Calculated properties

We ran DFT-HSE06 on As_Si-Al_Si in 4H-SiC and found that its association energy ((Al_Si–As_Si)^0 formed from Al_Si^-1 + As_Si^+1, positive if bound) is 0.45 eV.

When Sc_Hf-Mg_Hf in monoclinic HfO2 is calculated with DFT-HSE06 (remark: the host may rearrange around Mg_Hf(+1)), the association energy ((Mg_Hf–Sc_Hf)^0 formed from Mg_Hf^+1 + Sc_Hf^-1, positive if bound) is 0.68 eV.

We ran DFT-r2SCAN on W on In's site next to Zn on Ga's site in InGaZnO4 (space group P2/m) (an ordered alloy) (remark: W_In(+3) may not be converged) and found that its association energy ((W_In–Zn_Ga)^+2 formed from W_In^+3 + Zn_Ga^-1, positive if bound) is 0.96 eV.

We ran DFT-r2SCAN on F_i-S_N in GaN (remark: F_i can rearrange into a lower defect) and found that its association energy ((S_N–F_i)^0 formed from S_N^+1 + F_i^-1, positive if bound) is 0.59 eV.

We ran PBE0 on H_i-Va_F in CaF2 (space group Fm-3m, No. 225) (remark: the atom fills the vacancy) and found that its association energy ((Va_F–H_i)^0 formed from Va_F^+1 + H_i^-1, positive if bound) is 2.29 eV.

We ran DFT-HSE06 on Va_N-B_Si in beta-Si3N4 (remark: B_Si–v_N(-4) can rearrange into a lower defect; the host may rearrange around B_Si–v_N(-4); B_Si–v_N(-4) may not be converged) and found that its association energy (Fermi energy at the conduction band edge, positive if bound) is -1.71 eV.

We ran DFT-r2SCAN on Va_Si-B_Si in Si and found that its association energy ((B_Si–Va_Si)^+1 formed from B_Si^-1 + Va_Si^+2, positive if bound) is 0.80 eV, its association energy ((B_Si–Va_Si)^0 formed from B_Si^-1 + Va_Si^+1, positive if bound) is 0.59 eV and its association energy ((B_Si–Va_Si)^-1 formed from B_Si^-1 + Va_Si^0, positive if bound) is 0.15 eV.

We ran PBE0 on Ca on Zr's site next to Nb on Zr's site in monoclinic ZrO2 (space group P21/c) and found that its association energy ((Ca_Zr–Nb_Zr)^-1 formed from Ca_Zr^-2 + Nb_Zr^+1, positive if bound) is 0.55 eV, its association energy ((Ca_Zr–Nb_Zr)^-2 formed from Ca_Zr^-2 + Nb_Zr^0, positive if bound) is 0.12 eV and its association energy ((Ca_Zr–Nb_Zr)^-3 formed from Ca_Zr^-2 + Nb_Zr^-1, positive if bound) is -0.29 eV.